With r²SCAN+rVV10, we obtain for the reaction O-H* + (O)2Al(OiPr)* → (O)3Al* + iPrOH (later ligand exchange; following O-H* + AlMe2(OiPr) → O-AlMe(OiPr)* + CH4 and then O-H* + O-AlMe(OiPr)* → (O)2Al(OiPr)* + CH4; the grafted Al is bonded to two O and one OH of the surface) on OH-terminated α-Al2O3(0001) with a bridging-OH coverage of 15.3 per nm² (cell cross-section 1.37 nm² parallel to the surface) a d(H–O) at the TS (bond formed) of 1.20 Å, a TS bond length of the O–H bond that is cleaved of 1.28 Å, a TS bond length of the Al–O bond that is cleaved of 1.85 Å and a lower bound on the imaginary frequency of the transition state of 1017 1/cm.
With r²SCAN+rVV10, we obtain for the reaction O-H* + B(OiPr)3 → O-B(OiPr)2* + iPrOH (first ligand exchange) on low-cristobalite SiO2(101) carrying 4.9 single (Q³) SiOH groups per 100 Å² (calculated in a cell of 1.63 square nanometers) a TS bond length of the new H-O bond of 1.11 Å, a TS bond length of the new B-O bond of 1.61 Å, a TS bond length of the scissile O-H bond of 1.31 Å, a TS bond length of the scissile B-O bond of 1.55 Å and a lower bound on the imaginary frequency of the transition state of 552 1/cm.